{"compound": "decomposition of adsorbed Ru(CH3)(CO) to adsorbed Ru(CO) and adsorbed CH3 on the Ru(0001) surface", "method": "harmonic transition-state theory on RPBE//rev-vdW-DF2", "log10 k_fwd (s⁻¹) at 200 °C": 5.5, "log10 k_fwd (s⁻¹) at 300 °C": 6.7, "log10 k_fwd (s⁻¹) at 400 °C": 7.6, "log10(k_rev/s⁻¹) at 300 °C, per site at unit coverages": 9.7}
{"compound": "SiHCl3* → SiCl3* + H* on Mo(111)", "method": "harmonic transition-state theory on rev-vdW-DF2", "remark": "this method missed its lab check on barriers; it probably has a faster way to split; the saddle is mainly another motion than the bond's breaking; further bonds break past the saddle", "log10 k_fwd (s⁻¹) at 200 °C": 12.6, "log10 k_fwd (s⁻¹) at 300 °C": 12.6, "log10 k_fwd (s⁻¹) at 400 °C": 12.6, "log10(k_rev/s⁻¹) at 300 °C, per site at unit coverages": -8.6, "log10 of the reaction probability per incident gas molecule at 300 °C": 0.0}